Computed values

compound, case, theory, remark, result
Mo(110)/a-Al2O3/Mo(110) stack with 6.2 extra O atoms per nm², added B atom (bonded to 1 O at 1.37 Å and 4 Mo at 2.17 to 2.58 Å; 1.2 Å outside the electrode's outer plane) at interstitial B (1.2 Å outside the electrode's outer plane) in a stack, LAK ΔSCF on r2SCAN geometries, "atoms' shifts narrowly missed their lab check; one small model of the interface; the stack has a lower, rebuilt form; includes a wider rearrangement of the stack; atoms move off their sites; the oxide's binding energies are probably too high", "B 1s BE (vs. EF, calibrated to one measured line) 188.45 eV"
hydroxylated (-111) facet of m-HfO2 bearing 2.3 terminal and 2.3 bridging OH groups plus 2.3 adsorbed H2O per nm², "C atom (bonded to H and 2 O) of intact adsorbed HCOOH, surface coverage 0.76 nm⁻²", HSE06 ΔSCF on r2SCAN+rVV10 geometries, "its lab check passed, but had no case like this; at best metastable, as a reacted form is lower; less sure, as electrons probably drifted into a level that the hole pulls down", "C 1s binding energy (referenced to the vacuum level of the adsorbate-free surface, calibrated to one measured line) 294.41 eV"
"SiH(OH)2-SiH3 + HF2⁻ + NH4⁺ (aqueous Si–Si cleavage, Si cluster model)", "associative reaction path, 1 M etchant as a preformed complex, 3 added explicit waters", DLPNO-CCSD(T)/CBS//B3LYP-D4 plus ωB97M-V/SMD solvation, this method missed its lab check, "overall free-energy barrier ΔG‡ (25 °C, largest climb from the reactants or any earlier minimum) 66.7 kJ mol⁻¹; per-bond log10 TST rate (rate in s⁻¹) for 1 M preassociated etchant at T = 25 °C 1.1"
"NbBr5* + Si* → NbBr4* + SiBr* on NbSi2(10-12) (Si termination, precovered with 13.7 Si per nm²)", A = 1.53 nm², r2SCAN+rVV10//rev-vdW-DF2, the same calculation in rev-vdW-DF2 missed its lab check on clean surfaces' barriers; the surface itself rearranges; the layer has a lower arrangement that the search missed, transition-state energy relative to the separately adsorbed reactants 1.05 eV
Q³ α-cristobalite SiO2(101) surface (4.9 SiOH nm⁻²), "band of the bend of OH bonded to Si (mixed with the Si-O stretch of OH bonded to Si; motion of the slab's own bonds; the lower in wavenumber of 2 such; one mode per cell) at the reacting site before the step O-SiMe3* + BCl3 → O-BCl2* + SiMe3Cl (earlier: SiMe3(NMe2) binds at O-H and loses NMe2 as HNMe2), simulation cell of 1.6 nm²", r2SCAN+rVV10, not checked against measurements, IR intensity per cell from the dynamic dipole normal to the surface 0.8 km/mol
GaN(10-10) surface with each top-layer Ga capped by one NH2 and each top-layer N by one H, "band of the N-H stretch of hydrogen-bonded NH2 bonded to Ga (one mode per cell) at the reacting site after the step N-H* + SiMe3(NMe2) → N-SiMe3* + HNMe2, simulation cell of 1.0 nm²", r2SCAN+rVV10, not checked against measurements; the product may have lower forms, IR intensity per cell from the dynamic dipole normal to the surface 0.2 km/mol
elementary step *SiH2Br2 → *SiH2Br + *Br over Sc/Si-terminated ScSi(010) (lattice parameters ordered c < a < b), -, RPBE//rev-vdW-DF2, an adsorbate has partly split; it probably has a faster way to split; no saddle was found on the path, ΔE_max of the proposed path vs. adsorbed reactant 0.00 eV
"Ge(100)-(2×1), with one OH and one H on each dimer, and every OH on the same side of the row", "etch step (*Ge)2(*GeH)Ge(OH) + H2O(g) → (*Ge)(*GeH)Ge(OH)2 + *GeH (H2O breaking the Ge-Ge back bond), at the Ge that starts bonded to O at 1.80, Ge at 2.44, Ge at 2.45 and Ge at 2.52 Å, whose 2.45 Å bond breaks, 1.28 nm² cell", r2SCAN+rVV10, -, ΔZPE‡ (relative to the adsorbed state) -0.16 eV; ΔE_ZPE of the transition state vs. separated reactants -0.06 eV; ΔZPE_ads (before reaction) 0.1 eV; vibrational zero-point correction to the product energy with respect to the infinitely separated reactants 0.00 eV